DFT results

CuMg2(AsO4)2 (P-1, No. 2) was studied in DFT-r2SCAN, where its bulk over shear modulus equals 1.88, its longitudinal sound speed equals 5.74 km/s, its transverse sound speed equals 3.20 km/s, its mean sound speed equals 3.57 km/s, its Debye temperature equals 464 K and its minimum lattice thermal conductivity equals 1.3 W/(m K).
Within DFT-r2SCAN, EuAu5In (I-4m2, No. 119) is found to have a site moments (Eu) of 6.78 μB.
C10H14N2O4Se (P2_1, No. 4) was studied in DFT-HSE06, where its calculated least direct gap equals 4.09 eV and its calculated band gap with spin-orbit coupling equals 4.03 eV.
TaGa2 (Cmcm) was studied in DFT-r2SCAN, where its states at the Fermi level per eV per atom of its element (Ta 5d) equals 0.66, its states at the Fermi level per eV per atom of its element (Ga 4s) equals 0.021 and its states at the Fermi level per eV per atom of its element (Ga 4p) equals 0.11.
Within DFT-HSE06, CsVH2Cl8 (C2/m, No. 12) is found to have a calculated least direct gap of 1.83 eV and a calculated band gap with spin-orbit coupling of 1.81 eV.
YTa2Ru3 (P4/mmm) was studied in DFT-r2SCAN, where its bulk modulus equals 186 GPa.
alpha-Ni2P2O7 was studied in DFT-HSE06, where its calculated band gap equals 5.0 eV.
Mg4AuSn (R-3m, No. 166) was studied in DFT-r2SCAN (remark: metallic, and in good metals electrons carry most of the heat), where its bulk over shear modulus equals 2.38, its longitudinal sound speed equals 4.08 km/s, its transverse sound speed equals 2.12 km/s, its mean sound speed equals 2.37 km/s, its Debye temperature equals 246 K and its minimum lattice thermal conductivity equals 0.56 W/(m K).
Within DFT-r2SCAN, the 193Ir Mössbauer spectrum of Ti2IrZn (Cmcm) is found to have an isomer shift against Ir metal (Ir) of 1.73 mm/s.
Within r2SCAN+rVV10, RbHgSb (P63/mmc) is found to have a quadrupole coupling size (Sb) of 451 MHz and a highest NQR line (Sb) of 135 MHz.
Within r2SCAN + spin-orbit coupling, Li2La2O2TeSe (P4mm, No. 99) is found to have a valence spin splitting of 0.00 meV, a conduction spin splitting of 0.00 meV and a conduction spin splitting coefficient α of 0.10 eV Å.
Mn2PdS4 (Fd-3m, No. 227) was studied in DFT-r2SCAN, where its absorption of a small sphere in water (400 to 700 nm) equals 18 μm²/μm³ and its absorption of a small sphere in water (700 to 1350 nm) equals 7.6 μm²/μm³.